First-principles data

Calculations on the reaction Hthd → C11H19O2* + H* (by C-H scission; Hthd = 2,2,6,6-tetramethyl-3,5-heptanedione (enol)) on bare Ru(0001) (1.57 nm² cell) with r²SCAN+rVV10 yield a d$_{TS}$(C–H) of the bond cleaved in the reaction of 1.57 Å, a TS imaginary frequency (lower bound) of 887 cm^-1 and a zero-point energy difference between the transition state and the separated reactants of -0.30 eV.
Calculations on tetrakis(ethylmethylamido)hafnium adsorbed on a full inhibitor layer of butanethiol (bound by BuSH → C4H9* + S* + ½ H2; 2.7 per nm²) on pristine W(110) (supercell area of 1.48 nm²) with r²SCAN+rVV10 yield a shortest distance from the molecule's H to an inhibitor's S of 2.76 Å, a precursor Hf height above the top non-hydrogen atom of the undisturbed layer of 2.4 Å and a Q$_{Bader}$(adsorbate) of 0.01 e.
Calculations on gaseous SeOF2 (name: difluorooxoselenium) with ωB97M-V//ωB97X-D3(BJ) yield an O 2p character of the orbital vacated on vertical ionization of 72 %, a F 2p character of the orbital vacated on vertical ionization of 13 %, a Se 4s character of the orbital vacated on vertical ionization of 7 %, a Se 4p character of the orbital vacated on vertical ionization of 6 % and a r$_{rms}$ (ionized orbital, vertical ionization) of 1.4 Å.
With BEEF-vdW on rescaled rev-vdW-DF2 geometries, we obtain for substitutional Ti at the Cu site 3.5 Å below the Al-terminated θ-CuAl$_2$(001) surface (remark: the same calculation in rev-vdW-DF2 missed its lab check on pure metals) a Ti_Cu defect formation energy with chemical potentials from solid Ti and solid Cu of 1.20 eV.